1. Cs4SnPb3I12 in Pm: revPBE (remark: doubtful: it includes the strain energy of another functional's geometry) ΔE_mix vs. Pnma CsPbI3 and Pnma CsSnI3 0.104 meV atom⁻¹